bilayer of boron phosphide on MoSSe (S-Mo-Se from the bottom) in AbA Cb stacking, anion positions in capital letters, lowest plane first, strained to remove the lattice mismatch by DFT-LDA (remark: not checked against measurements) -> energy vs. the AbA Ba stacking -26.76 meV per unit cell, interlayer distance between facing atomic planes 3.267 Å, ΔV (top vacuum − bottom vacuum) 909.6 mV, interlayer shear mode of rigid layers 30.5 cm⁻¹, wavenumber of the rigid-layer breathing mode 57.8 cm⁻¹
CsCl-type RuAl bicrystal with Co-for-Al substitution at its Σ5 (210)[001] symmetric tilt boundary, segregant areal density 0.84 nm^-2 by DFT (PBEsol) (remark: not checked against measurements) -> lowest segregation energy relative to the same kind of site in bulk RuAl (negative if bound) -0.30 eV
Ga3AlP4 in P-43m, zinc at an interstitial site (Zn_i), ordered alloy by G0W0@r²SCAN + r²SCAN relaxation energies (remark: a lower state may be missing; the guest may have taken a host atom's site; not converged with the cell's size; not checked against measurements) -> (2+/0) thermodynamic transition level above the valence band edge 1.39 eV
hydrogen loss from adsorbed CH2C(CH2)NH (CH2C(CH2)NH* → CH2C(CH2)N* + H*) on the Ni/Si-terminated NiSi(010) slab with bulk axes b < a < c by rev-vdW-DF2 -> N–H distance in the transition state, breaking bond 1.58 Å, imaginary frequency of the transition state (magnitude, rigid slab) 1148 cm⁻¹, Bader charge on the adsorbate in the transition state (net) -1.82 e, ΔE_ZPE‡ for the forward reaction -0.18 eV
amorphous HfO2 on amorphous InGaZnO4, O atom (bonded to 1 Ga at 1.83 Å and 2 Zn at 1.91 to 1.97 Å; 4.8 Å from the defect's centre; 1.4 Å into the amorphous InGaZnO4 from the interface) at an O vacancy (charge 0; 2.4 Å into the amorphous InGaZnO4 from the interface) in a stack by PBEsol ΔSCF on HSE06 geometries (remark: atoms' shifts narrowly missed their lab check; one small model of the interface; includes a wider rearrangement of the stack; atoms move off their sites) -> final-state (screening) contribution to the O 1s binding energy shift relative to the same atom in the defect-free structure -0.04 eV
a-In–Ga–Zn–O with cation ratio In:Ga:Zn = 10:1:1, In atom (with a share of the trapped electrons; neighbours O at 2.08, 2.15, 2.16 and 2.20 Å; nearest metal In at 2.96 Å; 2.75 Å from the defect) at an O vacancy (charge 0; the missing O was bonded to 3 In; nearest metals In at 2.1 Å, In at 2.2 Å, In at 2.8 Å, In at 3.6 Å and In at 3.6 Å) by r²SCAN ΔSCF (remark: not checked against measurements; a learned potential made the glass; it may ionize in a larger cell; includes a lasting rearrangement of the glass) -> In 3d binding energy relative to the average for indium in the defect-free film -0.35 eV
a-Ta2O5 with OH coverage of 4.7 nm⁻², C atom (in C7H12NOZr; bonded to 3 H and N; one of 2 alike) of the adsorbed product of the step O-Zr(C5H5)(NMe2)2* + H2O → O-Zr(C5H5)(NMe2)(OH)* + HNMe2 (earlier: ZrCp(NMe2)3 binds at O-H and loses NMe2 as HNMe2), surface coverage 0.79 nm⁻² by r²SCAN on r²SCAN+rVV10 geometries (remark: one small patch, and a learned potential made the glass; the surface is metastable, as it has a lower form; the product may have lower forms) -> Bader charge on C in the ground state 0.47 e, net Bader charge of the core-ionized carbon atom, core-hole charge included -0.72 e, increase in the adsorbate's Bader electron population with the core hole (an overestimate of the charge transfer) 0.10
the aqueous oxidation of the Ge-Ge bond of GeH(GeH3)2-GeH3 (a cluster model of germanium) by H2SO5, 3 further explicit waters, etchant at 1 mol/L, its parts already together, one-step oxidation by ωB97M-V/C-PCM//B3LYP-D4 (remark: this method missed its lab check; B3LYP-D4 and ωB97M-V disagree, so the saddle may be misplaced; probably too high, as this functional overestimates saddles with a long O-O bond; ωB97M-V's barriers for Ge and SiGe are far above those from measured etch rates) -> largest free energy barrier at 25 °C measured from the reactants or any preceding minimum 162.7 kJ mol⁻¹, lg(k/s⁻¹) per bond from Eyring theory at 25 °C and c(preassociated etchant) = 1 mol/L -15.7
reaction Al(C2H5)3* → Al(C2H5)2* + C2H5* on Al-terminated θ-CuAl2(001) precovered with 3.3 (Cp) per nm², periodic surface cell of 1.83 square nanometres by optB88-vdW//rev-vdW-DF2 (remark: the same calculation in rev-vdW-DF2 missed its lab check on clean surfaces' barriers; the surface itself rearranges; the layer rearranges into a higher form than its reference, and a lower one may exist; the search may have missed a lower arrangement of the layer; the barrier may be far too high, as the top wasn't joined to the reactant; getting through the layer probably has a higher barrier; no saddle, as the path falls straight to the products) -> energy of the highest point on the proposed path relative to the adsorbed reactant 1.55 eV, Ea,app along the proposed path (gas-phase reactant as reference) 0.31 eV
monoclinic ZrO2 in P21/c, Nb on Zr's site next to a vacancy of O, charge -1, spin 1, on the O site with 4 Zr at a mean 2.21 Å, about C1 symmetry, nucleus: Zr with 6 O at 2.01 to 2.32 Å, 3.3 Å from the atom with the most spin by r²SCAN on HSE06 geometries (remark: hardly checked against measurements for such a metal; the isotropic part lacks core polarization; in a test radical the isotropic part was over 25% off the all-electron value) -> b(⁹¹Zr) (axial hf coupling, A∥ = a + 2b) 1.28 MHz
amorphous In-Zn oxide (In:Zn = 1:3), Zn atom (bonded to 3 O; to 4 O without the defect; 1.85 Å from the defect) at an O vacancy (charge 0; the missing O was bonded to 1 In and 3 Zn; nearest metals In at 1.7 Å, Zn at 1.8 Å, Zn at 2.1 Å, Zn at 2.5 Å and In at 3.3 Å) by r2SCAN meta-GGA (remark: such values missed their lab check; a learned potential made the glass; it may ionize in a larger cell) -> ⁶⁷Zn NQCC (C_Q) 17.5 MHz, ηQ 0.74
an extra K atom in amorphous Ru70Ta30, relaxed from the largest voids, mean over sites by PBEsol on r²SCAN geometries (remark: the same calculation in r2SCAN missed its lab check; a learned potential made the glass; other atoms move most in some hops; single hops understate the barrier to diffusion) -> lowest barrier for a single hop 1.89 eV